Computed values

| compound | case | theory | remark | transition level above valence band of amorphous Si3N4 (0/-2) [eV] |
|---|---|---|---|---|
| substitutional B at a Si dangling-bond site back-bonded to three N atoms near the SiO₂/Si₃N₄ interface | 6.8 Å into the amorphous Si3N4 from interface 1 | TASK | one site in one model; the same calculation in HSE06 missed its lab check | 2.59 |